First-principles data

r2SCAN+rVV10 gives GaSe/InSe bilayer a binding energy of 11.7 meV/Å², a spacing of 3.52 Å and an interface dipole of -0.0165 eV.

band alignment (HSE06, as a correction to r2SCAN) gives the Cu<sub>2</sub>O<sub>2</sub>Sr(1 0 0) surface in I4<sub>1</sub>/amd (against: Si) a barrier for electrons from silicon by HSE06 of 3.11 eV, a barrier for holes from silicon by HSE06 of -1.06 eV and a limiting barrier from silicon by HSE06 of -1.06 eV.

r2SCAN+rVV10 with HSE06 band edges gives tetragonal Zn<sub>3</sub>P<sub>2</sub>(100) contacted by fcc Al(110), coincidence cell 2 (remark: this method failed a lab check: a barrier's change between two metals on one substrate) an electron barrier of 0.750 eV and a hole barrier of 0.421 eV. Experimentally, Al on Zn3P2 has a Schottky barrier for holes of 0.75 eV (p-type film Schottky diode).

HSE06 with r2SCAN's spin-orbit shift predicts that LaOI/GaTe bilayer has a calculated lower sheet's gap of 2.11 eV and a calculated upper sheet's gap of 4.50 eV.

r2SCAN+rVV10 gives a fcc Pt(100)/cubic SrN<sub>2</sub>O<sub>6</sub>(100) junction (remark: this method failed a lab check: work of separation) a work of separation of 0.454 J/m².

r2SCAN+rVV10 with HSE06 band edges gives tetragonal La<sub>2</sub>O<sub>2</sub>Te(101) on a cubic AlAs(110) substrate a valence offset (film less substrate) of 1.60 eV and a conduction offset (film less substrate) of 2.24 eV.

r2SCAN+rVV10 gives Fm-3m NbC(100) on F-43m AlAs(110) a shortest distance across of 2.16 Å and an interface dipole of -1.08 eV.

HSE06 + spin-orbit coupling gives the AlP/AlPSb (Sb content 18.75%) heterojunction on AlP<sub>0.8125</sub>Sb<sub>0.1875</sub>(110) an electron barrier from the first layer into the second of 0.0146 eV, a hole barrier from the first layer into the second of -0.522 eV, a calculated first layer's gap of 2.11 eV and a calculated second layer's gap of 1.60 eV.